According to transition-state theory on optB88-vdW//r2SCAN+rVV10, tricarbonyl(trimethylenemethane)ruthenium adsorbed on a full inhibitor layer of (dimethylamino)trimethylsilane (bound by SiMe3(NMe2) + H* → SiC3H9* + C2H7N; 3.0 per nm²), less one molecule per cell, on hydroxylated m-ZrO₂(-111) with 4.5 bridging OH/nm² (1.33 nm² surface unit cell) (remark: not checked against measurements; with estimated vibrations) has an Arrhenius desorption activation energy of the intact molecule at 250 °C of 0.96 eV, a log10 of the rate coefficient for molecular desorption in s⁻¹ at 150 °C of 6.0, a log10 of the rate coefficient for molecular desorption in s⁻¹ at 250 °C of 8.2 and a log10 of the rate coefficient for molecular desorption in s⁻¹ at 350 °C of 9.7.
At the LC-ωPBE-D3(BJ)/SMD//B3LYP-D4 with no outer waters level, the formation of [Cu(C₂H₃N₃)(H₂O)₂]⁺ from [Cu(H₂O)₄]⁺ and C₂H₃N₃ in water with loss of 2 H₂O (ligand, in any protonation state: 1,2,3-triazole) (remark: the same calculation in ωB97M-V/SMD missed its lab check; the method's mean absolute error on like measurements is 8.8 log units) shows a binding constant expressed as log10 K at 25 °C of 6.8.
At the PBE0-D3(BJ)//ωB97X-D3(BJ) level, the gas-phase dissociative electron attachment e⁻ + SnEtCl → SnEt⁻ + Cl (remark: not checked against measurements) shows a thermodynamic threshold energy at 0 K of 2.99 eV.
According to ωB97M-V//ωB97X-D3(BJ), the gas-phase dissociation Rh(MeCp)(cod)⁺ → Rh(MeCp) + cod⁺ (cod: 1,5-cyclooctadiene) (remark: not checked against measurements) has a reaction energy for dissociation at 0 K of 5.60 eV.
According to PBEsol + Boltzmann transport with a constant mean free path, orthorhombic GaCa (Cmcm) (geometry optimized at the r²SCAN level, axis convention a < c < b) (remark: the same calculation in r2SCAN missed its lab check; the lattice has imaginary phonons at 295 K in one or more functionals; so anisotropic that a polycrystal's value can lie far from the mean) has an ordinary RH (B ∥ a, B → 0, 295 K) of 8.99 ×10⁻¹⁰ m³/C, a 295 K ordinary Hall coeff. (low field, B along b, − for electrons, + for holes) of -0.965 ×10⁻¹⁰ m³/C, an initial slope dρ_H/dB of the ordinary Hall resistivity at 295 K for B ∥ c (negative if electron-like) of -1.42 ×10⁻¹⁰ m³/C and an orientationally averaged weak-field ordinary Hall coefficient at 295 K of 2.20 ×10⁻¹⁰ m³/C.
At the DD-PBE0 on HSE06 geometries level, Fe on Si's site in beta-Si3N4 (P63/m) (charge -2, spin 2, about Cs symmetry, nucleus: N with 2 Si at 1.66 Å and 1 Fe at 1.97 Å, 1.97 Å from the atom with the most spin) shows an isotropic hyperfine parameter A_iso of ¹⁴N of 3.04 MHz, a ¹⁴N anisotropic hyperfine constant b (A∥ = a + 2b) of 0.54 MHz and an integrated spin magnetization in the atom's Voronoi volume of 0.067 electrons.
According to HSE, Ru on Ga's site in zinc-blende GaAs (F-43m) (net spin 1 μB at charge 0 and 2 μB at charge -1) (remark: the spin is unsure; from an extrapolated curve; such barriers missed their lab check, and real ones can be far lower) has a classical electron trapping barrier from configuration-coordinate potential energy curves, defect charge 0 before capture of 0.03 eV and a classical h⁺ capture barrier (CCD curve crossing, q_initial = -1) of 1.19 eV.
According to DFT-LDA, wurtzite AlN co-doped with Be (12.5% of cation sites) and Ti (12.5% of cation sites) (stress-free, Al₃₆Be₆Ti₆N₄₈ SQS supercell, one configuration) (remark: the same calculation in r2SCAN+rVV10 missed its lab check) has a k_t² of 16.2 %.
According to PBE0-D3(BJ), the gas-phase reaction Hf(nBu)(NMe2)3 → Hf(NMe2)3 + nBu (remark: not checked against measurements) has a DH_298 (bond dissociation enthalpy) of 302.9 kJ/mol and an entropy of reaction, ΔS_rxn (T = 298 K, P = 1 bar) of 199 J/(mol K).
According to r²SCAN, silicon-doped rocksalt Al₀.₆₇Sc₀.₃₃N, dopant site fraction 6.25%, compensating cation-vacancy site fraction 2.08% (stress-free, Al₂₈Sc₁₆Si₃N₄₈ SQS supercell, one configuration) (remark: the same calculation in HSE06 missed its lab check) has a computed energy band gap (counting any defect levels) of 1.75 eV.
According to optB88-vdW//rev-vdW-DF2, the elementary step Ir(acac)2* + O* → Ir(CH₃C(O)CC(CH₃)O)(acac)* + OH* over Ir(211) (acac: acetylacetonate) (remark: this method puts whole depositions too far uphill) has a reaction energy relative to isolated adsorbed species, without coadsorbate interactions of -0.29 eV.
At the transition-state theory on optB88-vdW//r2SCAN+rVV10 level, MoCl5 adsorbed on a full inhibitor layer of trimethoxy(propyl)silane (bound by Si(nPr)(OMe)3 + H* → SiC5H13O2* + CH4O; 2.8 per nm²) on amorphous SiO₂ surface bearing 4.1 OH groups per nm² (1.45 nm² slab cell, gas phase at 10 Pa) (remark: not checked against measurements; one patch of a glass that a learned potential made; the slab has a lower form; with estimated vibrations) shows a log10 of the equilibrium fractional coverage by the intact molecule at 400 °C, ignoring reactions of -8.5.